DFT results

Compound; Symmetry; Theory; Calculated energy band gap [eV]; lab value
bismuth(III) iodide; P3̄1m; HSE06+D3; 2.77; BiI3 (trigonal layered, R-3): band gap 1.73 eV (bulk)
Zn2GaSe3Br; P1; r2SCAN+rVV10; 2.23; -
BiICl₂; P1̄; DD-RSH-CAM with spin-orbit coupling; 3.18; -
Ba₃In₂O₅Cl₂; I4/mmm; hybrid DFT (HSE06); 2.92; -